RuNi₂Cu (110) (P4/mmm), thickness t = 7.3 Å by r²SCAN -> ⟨d_NN⟩ 2.444 Å, distance between the top and bottom atomic planes of the slab 5.353 Å, minimum interatomic distance 2.422 Å